Computed values

| compound | system | theory | remark | ΔE‡_elec(gas) contribution to ΔG‡ (25 °C) [kJ/mol] | continuum solvation contribution to the Gibbs energy of activation at 25 °C [kJ/mol] | vibrational zero-point term in the activation Gibbs energy at T = 25 °C [kJ/mol] | thermal enthalpy term in the activation free energy at 25 °C [kJ/mol] | entropic barrier −TΔS‡ at 25 °C [kJ/mol] |
|---|---|---|---|---|---|---|---|---|
| F⁻-induced Si–Ge bond scission in the SiGe model cluster SiH<sub>3</sub>-GeH<sub>3</sub> in water | 3 additional explicit H₂O, etchant at 1 mol L⁻¹, associative reaction path | ωB97M-V/SMD//B3LYP-D4 | this method missed its lab check; ωB97M-V's barriers for Ge and SiGe are far above those from measured etch rates | -46.0 | 67.7 | -1.8 | -2.3 | 54.0 |
| Si–N bond cleavage by HF together with H3O⁺ in the silicon nitride cluster model Si(NH2)3-NHSi(OH)3 in aqueous solution | 3 further explicit waters, etchant at 1 mol/L, its parts already together, associative path | ωB97M-V/SMD//B3LYP-D4 | this method missed its lab check; probably overstates the barrier, as another protonated group would leave first; another path, with a much lower barrier, may be taken instead; ωB97M-V's Si-N barriers are far below those from measured etch rates | 171.8 | -88.6 | -12.4 | -1.5 | 4.1 |